Task: estimate the DFT-r2SCAN result for CsPr5Ru9Ir3Si10Sb2 (space group Pmm2).
Answer: formation energy -0.9 eV/atom

Task: estimate the DFT-r2SCAN result for Hf3Zr2Pb2B8 (space group P-6m2).
Answer: formation energy -0.9 eV/atom

Task: estimate the DFT-r2SCAN result for Hf5N10Y4 (space group P2/m).
Answer: formation energy -1.9 eV/atom

Q: What does DFT-r2SCAN give for CsTa14Si14N35 (space group P-3)?
A: The formation energy is -1.2 eV/atom.

Task: estimate the DFT-r2SCAN result for parawollastonite (CaSiO3) (space group P21/c).
Answer: formation energy -3.3 eV/atom
In experiments on CaSiO3 (wollastonite, P-1), the formation enthalpy is -1630 kJ/mol (298 K, derived from reaction equilibria, phase equilibrium experiments).

Task: estimate the r2SCAN+rVV10 result for Al4Cs2ISb3Te2 (space group P-4m2).
Answer: formation energy -0.7 eV/atom

Q: What does DFT-r2SCAN give for triiron nitride (Fe3N) (space group C222_1)?
A: The formation energy is 0.0 eV/atom.

Q: What does DFT-r2SCAN give for AlTe2Zr (space group P-3m1)?
A: The formation energy is -0.5 eV/atom.

Q: What does DFT-r2SCAN give for IrNi3 (space group Pm-3m)?
A: The formation energy is 0.0 eV/atom.

Q: What does r2SCAN+rVV10 give for CsHf6Sb4Si6Te2 (space group Cmcm)?
A: The formation energy is -0.7 eV/atom.

Q: What does DFT-r2SCAN give for AlGeMgO6Y (space group C2/c)?
A: The formation energy is -3.0 eV/atom.

Q: What does DFT-r2SCAN give for OY3 (space group P6_322)?
A: The formation energy is -1.5 eV/atom.